amorphous ternary oxide containing indium and gallium in a mole ratio of 1 to 5, O atom (bonded to 4 Ga; 3.13 Å from the defect) at an O vacancy holding two H (charge +2; as one H on metal and a hydroxyl; the missing O was bonded to 3 Ga; nearest metals Ga at 1.9 Å, Ga at 1.9 Å, Ga at 3.1 Å, Ga at 3.8 Å and Ga at 3.9 Å)
functional: HSE06 on r²SCAN geometries
remark: such values missed their lab check; a learned potential made the glass
nuclear quadrupole coupling constant C_Q of ¹⁷O: -2.35 MHz

monoclinic HfO2 (space group P21/c), As on Hf's site, charge +1, no free-carrier scattering, 1e20 defects/cm³, averaged over directions
functional: HSE06 (partly with r²SCAN force constants) + T-matrix and Boltzmann transport
remark: the same calculation in r2SCAN missed its lab check on dopants that give free carriers; the defect's scattering is probably a little low; the host's anharmonic force constants fit less well than usual
kL (T = 200 K): 16.5 W/mK
kL (T = 400 K): 8.43 W/mK
kL (T = 600 K): 5.88 W/mK

gas-phase protolysis TaH3Cp2 + HI → TaH3CpI + CpH
functional: ωB97X-D3(BJ)
molar reaction entropy ΔrS at T = 298 K and p = 1 bar: 54.1 J/(mol K)
vibrational zero-point term in ΔrH: 5.1 kJ/mol

β-Si3N4(0001) with surface densities of 6.0 nm⁻² for OH and 6.0 nm⁻² for NH, band of the O-H stretch of hydrogen-bonded OH bonded to Si (2 modes per cell) at the reacting site before the step O-H* + SiMe3(NMe2) → O-SiMe3* + HNMe2, 1.5 nm² surface cell
functional: r²SCAN+rVV10
mean bond length ⟨r⟩ of the stretching bonds: 0.971 Å
bond-projected interatomic force constant in Cartesian coordinates: 44.2 eV/Å²
d(H···N): 2.01 Å

Al(acac)(CH3)2* → Al(CH3)2* + acac* on Cu(111), acac: acetylacetonate
functional: RPBE//rev-vdW-DF2
remark: DFT didn't follow the whole path; the reactant is unbound in this method, so this means little
activation energy (Ea) relative to the adsorbed reactant state: 2.06 eV

Ta2N (space group P-31m), Cd diffusing by the vacancy mechanism, replacing tantalum, with a tantalum-site vacancy as its partner
functional: optB86b-vdW on r²SCAN geometries
remark: not checked against measurements; activation energies built on it missed their lab check
activation energy for migration within the (001) plane: 3.88 eV
upper limit on the migration energy for diffusion in all three dimensions: 4.43 eV
maximum saddle-point energy of the dopant-moving jumps, with the lowest dopant–vacancy pair as zero: 0.92 eV

gas-phase dissociative ionization e⁻ + ScCp2H → ScCp2⁺ + H + 2 e⁻
functional: r²SCAN-D4//ωB97X-D3(BJ)
remark: not checked against measurements
Eth (thermochemical, 0 K): 7.98 eV

ordered Hf0.5Zr0.5O2 (space group Pc), (Sc(Hf)–Ga(Hf)) defect complex, polar orthorhombic phase, Hf and Zr in alternate (001) planes, charge -1, spin 1/2, about C1 symmetry, nucleus: Hf with 7 O at 2.03 to 2.31 Å, 4.7 Å from the atom with the most spin
functional: r²SCAN on HSE06 geometries
remark: this charge is never the stable one; the isotropic part lacks core polarization
isotropic component of the ¹⁷⁷Hf hyperfine tensor: 4.19 MHz
¹⁷⁷Hf dipolar HFC A_dip (A∥ = A_iso + 2A_dip): 1.05 MHz

gas-phase abstraction Rh(EtCp)(chd) + CH3 → Rh(cyclo[CH2CHCHCHCHCH])(EtCp) + CH4, chd: 1,3-cyclohexadiene
functional: transition-state theory with Eckart tunneling on ωB97M-V//ωB97X-D3(BJ)
remark: not checked against measurements
decadic logarithm of the fraction of reactive collisions in the infinite-pressure limit at 100 °C: -8.1
decadic logarithm of the fraction of reactive collisions in the infinite-pressure limit at 200 °C: -7.4
decadic logarithm of the fraction of reactive collisions in the infinite-pressure limit at 300 °C: -6.9
decadic logarithm of the fraction of reactive collisions in the infinite-pressure limit at 400 °C: -6.5

H_i near the a-La2O3/a-SiO2 interface, depth of 4.2 Å in amorphous SiO2 from interface 1, 1 O neighbor(s) in charge state +1, 1 Si neighbor(s) in charge state -1, EF = E_VBM of a-La2O3, referenced to molecular H2
functional: r2SCAN
remark: one site in one model; its depth differs with its charge; not checked against measurements
E^f (q = -1): 3.51 eV

MoCl4(ads) on Mo3Si(110) (Si-term., 7.4 CH3/nm² preadsorbed), supercell area of 1.35 nm²
functional: r²SCAN+rVV10//rev-vdW-DF2
remark: the same calculation in rev-vdW-DF2 missed its lab check on clean surfaces; the layer has a lower arrangement that the search missed
binding energy to the surface (negative if bound): -0.41 eV

Ru (space group P6_3/mmc), pair of substitutional molybdenum (replacing ruthenium) and interstitial oxygen atoms, 96-site supercell, pair distance 1.89 Å, no shared host neighbors, O coordinated to 3 Ru
functional: PBEsol on rescaled r²SCAN geometries
remark: not checked against measurements
binding energy of the complex (positive if association is favoured): 0.318 eV

gaseous Ni(OH)(dmap)⁺, doublet, cation of: (1-dimethylamino-2-propoxo)(hydroxo)nickel
functional: B2GP-PLYP-D3(BJ)//ωB97X-D3(BJ)
remark: spin-contaminated
quartet-state electronic energy with respect to the doublet state: 0.73 eV

gas-phase protolysis Ru(MeCp)2 + HI → Ru(MeCp)I + MeCpH, MeCpH: 1-methylcyclopentadiene
functional: r²SCAN-D4//ωB97X-D3(BJ)
remark: the same calculation in ωB97M-V missed its lab check on transition metals' reaction enthalpies
ΔrH(298 K): 162.5 kJ/mol

amorphous mixed oxide of indium, gallium and zinc in the atomic proportions 3:2:1, In atom (bonded to 5 O; to 6 O without the defect; 2.69 Å from the defect) at an O vacancy holding two H (charge +2; as one H on metal and a hydroxyl; the missing O was bonded to 2 In, 1 Ga and 1 Zn; nearest metals Zn at 1.8 Å, Ga at 1.9 Å, In at 2.8 Å, In at 2.8 Å and In at 3.2 Å)
functional: HSE06 on r²SCAN geometries
remark: such values missed their lab check, which had only other elements; a learned potential made the glass; the sign means little, as η is near 1
¹¹⁵In NQCC (C_Q): -159 MHz

the aqueous cleavage of the Si-N bond of SiF3-NHSiF3 (a cluster model of silicon nitride) by water, 3 further explicit waters, in pure water, associative path
functional: LC-ωPBE-D3(BJ)/SMD//B3LYP-D4
remark: this method missed its lab check; in ωB97M-V/SMD it lies below a neighboring minimum, so is no barrier from that side
ΔG‡(TS2, H transfer) measured from the separated reactants at 25 °C: -23.1 kJ/mol

amorphous mixed oxide of indium, gallium and zinc in the atomic proportions 5:1:6, O atom (bonded to 3 In; 2.98 Å from the defect) at an O vacancy holding one H (charge -1; as H on metal; the missing O was bonded to 2 In and 2 Zn; nearest metals Zn at 2.0 Å, In at 2.0 Å, Zn at 2.2 Å, In at 2.4 Å and Zn at 3.1 Å)
functional: r2SCAN
remark: not checked against measurements; a learned potential made the glass; it may ionize in a larger cell; metals trap two of the electrons, and in HSE06 such forms are almost never as stable as charge +1; without the cell's charged background, about 0.2 eV higher per unit of positive charge; with the core hole its sign may differ
initial-state O 1s binding energy relative to the average for oxygen in the defect-free film: -0.10 eV
O 1s binding energy shift without final-state effects, relative to the same atom in the absence of the defect: 0.17 eV

TaSi2 (space group P6_222), freestanding 1.09-nm-thick (0001)-oriented thin film, thickness of 5 atomic planes
functional: PBEsol on rescaled r²SCAN geometries
remark: this method missed its lab check on elements' work functions
Φ: 4.26 eV

TiC (space group Fm-3m), phosphorus trapped by the titanium vacancy, P adjacent to 4 C, with C of the host shifted off the regular lattice sites
functional: r2SCAN
lowest of the three local vibrational mode energies of P (host atoms fixed): 56 meV
P vibrational energy ħω (middle of three modes, frozen host lattice): 59 meV
highest vibrational mode energy ħω of P (host atoms fixed): 69 meV

additional rhodium atom in the amorphous In2O3 matrix, EF − E_VBM = Eg/2
functional: PBEsol on r²SCAN geometries
remark: not checked against measurements; a learned potential made the glass; charge or spin leaves the guest in some cells; this method may prefer other sites
stable charge state q: 3 e

bare Mo(110) surface, N atom (bonded to H, and to 3 Mo of the surface) of intact adsorbed NH, 0.89 nm⁻² coverage
functional: r²SCAN ΔSCF on r²SCAN+rVV10 geometries
remark: not checked against measurements
XPS chemical shift of N 1s vs. N bonded to 3 H in NH3(g) (adsorbate-free surface work function added): -3.64 eV
initial-state N 1s binding energy shift (vs. N bound to 3 H in gaseous NH3, work function of the adsorbate-free surface added): 1.53 eV
final-state (FS) term of the N 1s CLS (ref. N bound to 3 H in NH3 gas, adsorbate-free surface WF added): -5.17 eV

rutile TiO2 (space group P42/mnm), Pd on Ti's site, charge +2, spin 1, about Cs symmetry, nucleus: Ti with 6 O at 1.81 to 2.14 Å, 2.14 Å from the atom with the most spin
functional: DD-PBE0 on HSE06 geometries
remark: hardly checked against measurements for such a metal; a lower, rearranged state exists
isotropic hyperfine parameter a for ⁴⁷Ti: 2.53 MHz
A_dip(⁴⁷Ti) (A∥ = A_iso + 2A_dip): -0.06 MHz

ZnSe (F-43m) with Na on 1.56% of the Zn sites (3.4×10²⁰ cm⁻³), periodic array of neutral dopants, at the undoped r2SCAN lattice, no spin-orbit coupling
functional: r2SCAN
remark: not checked against measurements
energy shift of the top of the valence band on doping, with the cores of the host atoms lined up: 0.053 eV
spectral weight retained by the valence band edge: 91 %
proportion of the VBM wavefunction residing on Na: 0.1 %
shift of the conduction band minimum on doping, referenced to the host atomic cores: 0.051 eV
Bloch character retained by the conduction band edge: 98 %
percentage contribution of sodium to the conduction band minimum (CBM): 0.1 %

rutile SnO2 (space group P42/mnm), Al on Sn's site next to Ga on Sn's site, charge -1, spin 1/2, about Cs symmetry, nucleus: O with 1 Al at 2.09 Å, 1 Sn at 2.19 Å and 1 Ga at 2.23 Å, with the most spin
functional: DD-PBE0 on HSE06 geometries
¹⁷O isotropic hyperfine coupling constant: -52.3 MHz
electron–nuclear dipolar coupling constant T for ¹⁷O (A∥ = A_iso + 2T): -133 MHz
electric quadrupole interaction constant eQV_zz/h of O-17: -13.7 MHz
Voronoi spin population of the atom: 0.915 electrons

Au (space group Fm-3m), F(i) center, in equilibrium with F2 at 1 bar, compound phases excluded
functional: RPBE on rescaled r²SCAN geometries
remark: not checked against measurements
log10 of the fluorine solubility (atoms per host atom) at 100 °C: -6.7
log10 of the fluorine solubility (atoms per host atom) at 400 °C: -5.4
log10 of the fluorine solubility (atoms per host atom) at 800 °C: -4.7

diamond-cubic Ge (space group Fd-3m), Ag on Ge's site, at the measured lattice, charge -2, spin 1/2, about Cs symmetry, nucleus: Ge with 4 Ge at 2.43 to 2.46 Å, 6.17 Å from the atom with the most spin
functional: r²SCAN on HSE06 geometries
remark: probably depends on the cell's size; sensitive to the k-mesh
Voronoi spin population of the atom: 0.014 electrons

the aqueous cleavage of the Si-Ge bond of Si(OH)3-GeH3 (a cluster model of SiGe) by HF with H3O⁺, 3 further explicit waters, etchant at 1 mol/L, its parts already together, associative path
functional: ωB97M-V/SMD//B3LYP-D4
remark: this method missed its lab check; ωB97M-V's barriers for Ge and SiGe are far above those from measured etch rates
ΔG‡ at 25 °C (maximum rise in G from the reactants or any prior minimum): 73.0 kJ/mol
log₁₀(k_TST/s⁻¹) per bond (25 °C, [preassociated etchant] = 1 M): 0.0

the reaction Al(Me-amd)I* → AlI* + Me-amd* on Al/Cu-terminated θ-CuAl2(101), Me-amd: N,N'-dimethylacetamidinate
functional: optB88-vdW//rev-vdW-DF2
remark: the same calculation in rev-vdW-DF2 missed its lab check
activation energy (Ea) relative to the adsorbed reactant state: 0.75 eV

InP, (V(P)–C(P)) defect complex, charge 0, C1 symmetry, local vibrational mode: the 2nd highest of 3
functional: PBEsol at r²SCAN's lattice
harmonic vibrational frequency (64-site supercell, single k-point): 521 cm^-1

ordered In0.25Al0.75As (space group P-43m), Mg(i) center, ordered alloy
functional: r2SCAN
remark: the guest may have taken a host atom's site
shortest Mg–As bond length, q = 0: 2.44 Å

amorphous mixed oxide of indium, gallium and zinc in the atomic proportions 10:1:1, 11 O atoms (those within 4 Å of the defect) at an O vacancy (charge 0; the missing O was bonded to 3 In; nearest metals In at 2.1 Å, In at 2.2 Å, In at 2.8 Å, In at 3.6 Å and In at 3.6 Å)
functional: r2SCAN
remark: not checked against measurements; a learned potential made the glass; it may ionize in a larger cell; includes a lasting rearrangement of the glass
mean initial-state O 1s core-level shift (CLS) in binding energy vs. the same atoms without the defect: 0.06 eV

theta-Al2O3, (Hf(Al)–F(O)) defect complex, charge -1, spin 1/2, on the O site with 3 Al at a mean 1.83 Å and the Al site with 6 O at a mean 1.93 Å, about C1 symmetry, nucleus: Al with 6 O at 1.85 to 1.98 Å, 3.15 Å from the atom with the most spin
functional: PBEsol on HSE06 geometries
²⁷Al nuclear quadrupole coupling constant (NQCC): -1.62 MHz
Voronoi spin population of the atom: 0.006 electrons